DFT results

Crystal & Space group & System & Theory & Calculated band gap [eV] & experiment \\
\hline
tungsten dinitride & P6₄22, No. 181 & - & HSE06 hybrid DFT & 1.61 & - \\
CsNb30C15O6 & C2/m & - & r2SCAN meta-GGA & 0.00 & - \\
Sc3SbO7 & C2221 & - & HSE06 hybrid DFT & 5.22 & - \\
BaMn(PO₄)₂ & C2/m, No. 12 & - & r2SCAN+U & 2.20 & - \\
TiO2 & I4/m & - & r2SCAN meta-GGA & 2.80 & TiO2 (anatase, I41/amd): band gap = 3.3 eV (298 K, stated as direct) \\
ScZr3N & Pm-3m & - & r2SCAN meta-GGA & 0.00 & - \\
BeGaAsTe & Pmn21 & - & HSE06 hybrid DFT & 2.21 & - \\
Zn & P63/mmc & - & r2SCAN meta-GGA & 0.00 & Zn (phase not stated): band gap = 0 eV (a metal, no gap) \\
Bi₁₂AuGa₁₁O₄₈ (bismuth gold gallium oxide) & C2/m, No. 12 & - & HSE06 hybrid DFT & 0.00 & - \\
LiY₈Cu₃P₄O₈ & Aem2, No. 39 & - & HSE06 hybrid DFT & 1.01 & - \\
B7C2N7 & Cm & - & r2SCAN meta-GGA & 2.64 & - \\
Co₂AlGe (cobalt aluminum germanide) & Fm3̄m, No. 225 & - & r2SCAN meta-GGA & 0.00 & - \\
Rb3Sc2AlF12 & P-1 & - & DD-r2SCANH with spin-orbit coupling & 12.73 & - \\
magnesium nitride & R3̄c, No. 167 & NSP calculation & r2SCAN meta-GGA & 1.82 & Mg3N2 (anti-bixbyite, Ia-3): band gap = 2.8 eV \\
TaNbO₅ (tantalum niobium oxide) & C2, No. 5 & - & HSE06 hybrid DFT & 4.32 & - \\
Lu₆Y₄Te₁₅ (lutetium yttrium telluride) & C2/m, No. 12 & - & r2SCAN+D4 & 0.91 & - \\